Computed values

CdAlSbTe in R3m; hybrid DFT (HSE06); valence-band N_v*K* at the HSE06 level: 1.0; hole mass m_h along the lowest-mass direction with the HSE06 hybrid functional: 0.25 m₀; largest eigenvalue of the HSE06 hole effective mass tensor: 1.01 m₀; min[E_VB1(k) − E_VB2(k)] for the top two valence bands near the VBM (HSE06): 0.10 eV; assured valence-band Fermi surface complexity factor N_v*K* from HSE06: 1.0; assured valence-band density of states effective mass at the HSE06 level: 0.34 m₀
MgPd6Sb(001) surface in P4/mmm; DFT (r2SCAN); surface energy σ: 1.45 J m-2
TiRh7 in Fm-3m; DFT (r2SCAN); rms group velocity of electrons at the Fermi energy: 5.67 10⁵ m/s; a-axis plasma energy ħω_p: 6.86 eV; b-axis plasma frequency: 6.86 eV; c-axis plasma frequency: 6.86 eV
Sm3SbO3 in C2/m, O vacancy; r2SCAN, against HSE06's band edges (remark: 4f levels left out); trap depth of the deepest defect level, relative to the nearest band edge: 0.45 eV